Q: What does r²SCAN+rVV10 give for isolated Pt_ad on Cu(110) (biaxial tension, ε = 3%) (remark: the adatom is metastable, as it's lower once it enters or rearranges the surface)?
A: The closest Cu separation at the energetically most favourable adsorption site is 2.42 Å, the adsorption height at the most stable site, measured from the clean surface's topmost atom is 1.18 Å, the Bader charge in the most favourable adsorption site is -0.61 e and the absolute Hirshfeld spin moment of the adatom at its most stable site is 0.00 μ_B.